First-principles data

r²SCAN predicts that ordered ZrSi0.25Ge0.75 [Pm] has an average nearest-neighbor distance around Si (CN = 9) of 2.753 angstrom and an average nearest-neighbor distance around Ge (CN = 9) of 2.783 angstrom.